The reaction Ge-Se + H2S → Ge-SH + H-Se of one molecule with one Ge-Se bond in amorphous GeSe2 (at one 2.39 Å bond picked as typical, with the attacked Ge bonded to 4 Se, and the leaving Se to 1 Se and 1 Ge at an angle of 102° to the bond, in the product) was studied in r2SCAN+rVV10 (remark: a learned potential made the glass), where its distance from the attacked Ge to the leaving Se equals 4.49 Å, its distance from the attacked Ge to the molecule's S equals 2.19 Å, its distance from the molecule's S to the transferred H equals 3.02 Å and its distance from the leaving Se to the transferred H equals 1.48 Å.